Computed values

ordered Bi2Te0.5Se2.5 (Cm)
functional: LC-ωPBE
calculated electronic band gap: 4.5 eV